Calculations on Cu2SrBa3As2O2 (space group Pm, No. 6) with AM05 (remark: doubtful: it includes the strain energy of another functional's geometry) yield a ΔE_mix vs. P21/m Ba2CuAsO and P21/m Sr2CuAsO of 14.56 meV per atom.